DFT results

Task: estimate the RPBE ΔSCF on r2SCAN+rVV10 geometries result for a surface Ti atom (bonded to 5 N, and to C of the adsorbate; 0.1 Å above the adsorbate-free surface's top heavy atom; one of 2 alike) beside the adsorbed product of the step ZnEt* → Zn* + Et* (earlier: ZnEt2 dissociates at its bond to Et) on pristine TiN(100) (adsorbed at a surface density of 0.86 × 10¹⁴ per cm²) (remark: its lab check passed, but had no case like this; the product may have lower forms).
Answer: Ti 2p3/2 relative binding energy (substrate line set to zero) 0.28 eV